[CoCl$_{2}$(H$_{2}$O)$_{4}$]⁺(aq), octahedral, singlet by B3LYP-D4/C-PCM with no outer waters (remark: a closed shell was kept, though an open one is lower) => bond distance between Co and Cl 2.251 Å, shortest Co–O$_{w}$ bond distance 1.930 Å, largest Co–O$_{w}$ bond distance 1.936 Å